Within r2SCAN+rVV10, ZrWS5 (Cmcm, no. 63) is found to have a volume of 20.8 Å³ per atom.
Ag4P3 (P-1, no. 2) (non-spin-polarized) was studied in r2SCAN+rVV10, where its volume equals 18.1 Å³ per atom.